Computed values

1. In2SnSe (I-42d): r²SCAN+rVV10 (remark: without scattering by electrons) lattice thermal conductivity along a at 300 K by the Boltzmann equation in r2SCAN 4.05 W/(m K), lattice thermal conductivity along b at 300 K by the Boltzmann equation in r2SCAN 4.05 W/(m K), lattice thermal conductivity along c at 300 K by the Boltzmann equation in r2SCAN 3.69 W/(m K), mean lattice thermal conductivity with one isotope of each element at 300 K by the Boltzmann equation in r2SCAN 3.95 W/(m K), lattice thermal conductivity in its best direction at 300 K by the Boltzmann equation in r2SCAN 4.05 W/(m K)
2. monoclinic barium orthotitanate: r²SCAN+rVV10 energy of formation -3.34 eV/atom; vs measured: formation enthalpy -2243 kJ/mol (298 K)
3. Cu2ZnSiSe2S2 (C2), (100) surface: r²SCAN (remark: may be polar) surface energy 1.13 J/m2
4. zirconium aluminum carbide (Zr3AlC) (Cmcm, orthorhombic): r²SCAN computed band gap 0.00 eV
5. K2Sb4O11 (C2/m, monoclinic), (001) surface: r²SCAN surface energy 0.83 J/m2
6. In3Te2Se2 (C2/m, monoclinic): r²SCAN+rVV10 computed band gap 0.00 eV
7. Li2ZrN2 (P-3m1): HSE06, on the structure from r²SCAN electronic permittivity in HSE06 6.34
8. barium bismuth oxide (BaBi2O6) (P-31m, trigonal): r²SCANh volume 17.3 Å³/atom
9. C2N2 (Pbca), (010) surface: r²SCAN surface energy 0.05 J/m2
10. Ca2RuIrO6 (P21/c): r²SCAN (remark: the magnetic order is undecided) largest atomic moment 1.32 μB, magnetisation 0.31 T, size of the spin polarisation at Fermi level 96 %, lead of parallel spins over the best other order 3 meV per magnetic atom
11. half-Heusler ScNiSb, temperature: 600, bands: hse06, doping: 19: Boltzmann transport at a constant relaxation time (r²SCAN's bands fitted to HSE06's, with spin-orbit coupling) Seebeck coefficient with 10¹⁹ electrons per cm³ at 600 K from the bands alone -353 μV/K, conductivity mass with 10¹⁹ electrons per cm³ at 600 K 0.59 mₑ, complexity factor with 10¹⁹ electrons per cm³ at 600 K 5.7, peak power factor with electrons at 600 K for 10 fs 49.8 μW/(cm K²), peak power factor with electrons at 600 K for 10 fs along the best axis 49.8 μW/(cm K²), ratio of the best axis's peak power factor with electrons at 600 K to the worst axis's at that doping 1.0
12. zirconium gallium phosphide (Zr4GaP) (P4/mcc, tetragonal): isotropic Eliashberg theory in r²SCAN superconducting temperature by isotropic Eliashberg theory 0.0 K
13. magnesium tantalum nitride (MgTa2N3) (P6_3/mcm, hexagonal): r²SCAN volume 10.2 Å³/atom
14. lanthanum bismuth nitride (La2BiN) (P4/nmm, tetragonal): r²SCAN width of the hyperbolic range of photon energy 0.00 eV, chroma C* 2, lightness L* 67.5, redness a* -1, yellowness b* -1, share of sunlight that a flat surface absorbs 64 %
15. ordered Mg0.25Zn0.75O (Pmn2_1, orthorhombic): r²SCAN+rVV10 net moment 0.00 μB/atom
16. WGeAs (C2/m, monoclinic), (20-1) surface: r²SCAN work function 4.76 eV
17. magnesium tantalum oxide (Mg2Ta2O7) (C2/m, monoclinic): G0W0 with spin-orbit coupling computed band gap 6.57 eV
18. Zn3MnS4 (I-42m): r²SCAN+U density 3.88 g/cm³, energy above competing phases 12 meV/atom
19. orthorhombic calcium titanate (Pnma, orthorhombic): r²SCANh electronic permittivity 5.23, lowest optical vibration at Γ 5 cm⁻¹, highest vibration at Γ, with the longitudinal shift 832 cm⁻¹; vs measured: electronic permittivity 6.3 (perovskite)
20. Mo-Zn compound MoZn3 (Pm-3m, cubic): r²SCAN energy of formation -0.08 eV/atom
21. MgIn2GeN4 (I-42m, tetragonal): r²SCAN+rVV10 lattice thermal conductivity along a at 300 K by the Boltzmann equation in r2SCAN 65.85 W/(m K), lattice thermal conductivity along b at 300 K by the Boltzmann equation in r2SCAN 65.85 W/(m K), lattice thermal conductivity along c at 300 K by the Boltzmann equation in r2SCAN 60.10 W/(m K), free path beyond which half of the heat is carried at 300 K by the Boltzmann equation in r2SCAN 277.3 nm, mean lattice thermal conductivity with one isotope of each element at 300 K by the Boltzmann equation in r2SCAN 66.55 W/(m K), share of the heat-carrying phonons' scattering that is by four-phonon collisions at 300 K by the Boltzmann equation in r2SCAN 4.1 %
22. TiFeSb (F-43m), gap: HSE06: Meep, on r²SCAN+rVV10 mask's difference in best focus between two pitches 7.5 nm, contrast of the mask's dense lines 94.3 %
23. samarium palladium germanide (SmPd2Ge) (Pnma, orthorhombic): r²SCAN mean ε2 of the transitions between bands from 800 to 2500 nm 31.6, mean absorption of a small sphere in water from 700 to 1350 nm 4.6 μm² per μm³, mean absorption of a small sphere in water from 400 to 700 nm 16.4 μm² per μm³
24. praseodymium terbium oxide (Pr3TbO6) (R-3, rhombohedral): r²SCAN (remark: 4f moments left out) net moment 0.00 μB/atom